DD-r2SCANH gives neutral indium on the aluminum site (InAl) (site 2 of 4) in Al4As8GaIn3 (Pm) (periodic cell with 32 atoms) a calculated max. energy gap near E_F of 1.676 eV and a calculated energy separation between the highest filled and lowest empty states of 1.676 eV.
DFT-HSE06 predicts that substitutional mercury on the sodium site (HgNa) (6-fold site) in LaNa5O16W4 (I41/a) (on 1 of 10 sublattice sites) has a calculated max. energy gap near E_F of 2.783 eV, a calculated energy separation between the highest filled and lowest empty states of 1.318 eV, a net spin magnetisation per cell of 1 μB and a maximum atom-resolved spin moment of 0.313 μB.